Computed values

## Si0.5Ge0.5(100)-(2×1), with one H on each dimer atom, after replacing 0.8 H per nm² by F, simulation cell with a 1.23 nm² cross-section parallel to the surface
r2SCAN+rVV10 results
remark: one random arrangement of the alloy
avg. Bader partial charge prior to modification, surface Si binding 1 added F: 0.96 e
mean atoms-in-molecules (AIM) Bader charge after the modification for surface Si having 1 added F in its coordination shell: 1.13 e
mean Si–Ge back-bond length before modification, for back bonds that stay intact, surface Si bonded to 1 of the added F: 2.407 Å
dbb(Si–Ge), mean over intact back bonds, after modification, surface Si bonded to 1 added F: 2.407 Å

## hydrogenated a-SiC containing 42 atom % H (Si40C44H60 supercell), reaction Si-C + HBr → Si-Br + H-C of one molecule with one Si-C bond, a single bond of length 1.9 Å selected for low TS energy, target Si bound to 4 C, departing C bound to 4 Si at 84°, 104° and 136° from the bond
PBE0-D3(BJ) on r2SCAN+rVV10 geometries results
remark: the glass is a bond-switching model; the highest of 2 saddles
computed HOMO–LUMO gap of the transition-state cell at Γ: 3.68 eV

## reaction of adsorbed Ru(CH2CHCHCH2)(CO)3 with adsorbed O to give adsorbed Ru(CO)3 and adsorbed CH2CHCHCH2O on Ru(0001) pre-covered with 10.1 O atoms per nm², 1.59 nm² of surface per periodic cell
optB88-vdW//rev-vdW-DF2 results
remark: the same calculation in rev-vdW-DF2 missed its lab check on clean surfaces' barriers; a ligand is bound by another atom than usual; the barrier may be too low, as DFT didn't follow the whole path; a lower path may have been missed; only an estimate, as no saddle converged
ΔE‡ from the separately adsorbed reactants: 2.18 eV

## tungsten carbide (WC) (space group P-6m2, #187), isostructural with WC, tensile axis [2-1-10], superposed isotropic pressure held at 4 GPa, remaining stresses relaxed, stress and strain with respect to the hydrostatically compressed crystal
RPBE results
true tensile stress σ at ε = 30%: 58.9 GPa

## bare GaN(10-10) surface, ordered monolayer of the phosphonic acid C11H25O4P (R-PO(OH)2 → RPO3H* + H*, R = 11-hydroxyundecyl, H* on a surface anion), 4.06 molecules per square nanometre, with 2 in the computational cell
optB88-vdW on rev-vdW-DF2 geometries results
remark: not checked against measurements; protons moved, so the layer isn't quite the equation's product
ΔE_rxn per molecule (vs uncoated surface + gas, negative if favourable): -5.76 eV

## wet-etch step in which aqueous HF2⁻ breaks the Ge-Si bond of the SiGe cluster model Ge(SiH3)(OH)2-SiH3, plus 6 explicit H2O, etchant conc. 1 M, proceeding associatively
ωB97M-V/SMD//B3LYP-D4 results
remark: this method missed its lab check; the change with temperature is unreliable; ωB97M-V's barriers for Ge and SiGe are far above those from measured etch rates
Δ‡G at 80 °C (greatest increase from the reactants or any preceding local minimum): 151.2 kJ/mol
log10 of the per-bond transition state theory rate in s⁻¹ at 80 °C in 1 M etchant: -9.5

## hafnon (hafnium silicate), Co_i
DFT-r2SCAN results
remark: this charge state isn't settled
Bader charge on Co for defect charge state q = +2: 1.29 e

## reaction of adsorbed MoCl4 with adsorbed B to give adsorbed MoCl3 and adsorbed BCl on Mo(321) pre-covered with 16.2 B atoms per nm², 1.11 nm² of surface per periodic cell
RPBE//rev-vdW-DF2 results
remark: a pose with a barely broken bond is lower; an adsorbed state may be short-lived; it may split as it lands; the search may have missed a lower arrangement of the layer; only an estimate, as no saddle converged
ΔE‡ from the separately adsorbed reactants: 0.17 eV

## HCl-mediated Sc–O bond scission in the Sc2O3 model cluster Sc(OH)2(H2O)-OSc(OH)2(H2O) in water, 3 extra explicit H2O, [preassociated etchant] = 1 M, via initial coordination of the entering group to the metal
r2SCAN-D4/SMD//B3LYP-D4 results
remark: this method missed its lab check; the change with temperature is unreliable; the metal has fewer neighbors than in many solids, so may react far more easily than its film; the metal may hold too few waters; ωB97M-V's barriers on metals are below measured ones; forms with a further bridge, which can be much lower, were left out
log10 of the Eyring rate constant per bond (s⁻¹) at 80 °C and 1 M preassociated etchant: 6.8

## the reaction Al(iPr-amd)(CH3)* → Al(iPr-amd)* + CH3* on Co(0001), iPr-amd: N,N'-diisopropylacetamidinate
harmonic transition-state theory on r2SCAN+rVV10//rev-vdW-DF2 results
remark: the same calculation in rev-vdW-DF2 missed its lab check on barriers; its magnetic state may differ from rev-vdW-DF2's
200 °C forward rate constant, log10(k/s⁻¹): -3.5
300 °C forward rate constant, log10(k/s⁻¹): -0.8
400 °C forward rate constant, log10(k/s⁻¹): 1.2
log10 of the reverse rate constant in s⁻¹ at 300 °C, per site at unit coverages: -4.6

## CHCHCHC* → CCHCHC* + H* on the Al-terminated Ni2Al3(10-11) surface
r2SCAN+rVV10//rev-vdW-DF2 results
remark: the same calculation in rev-vdW-DF2 missed its lab check
forward barrier Ea,fwd, referenced to the adsorbed reactant: 1.73 eV

## exchange reaction RuCl4(g) + GeH4(g) → RuHCl3(g) + GeH3Cl(g)
PW6B95-D3(BJ)//ωB97X-D3(BJ) results
remark: not checked against measurements; a ground state's spin is unsure
ΔH of reaction at 298 K: -43.1 kJ/mol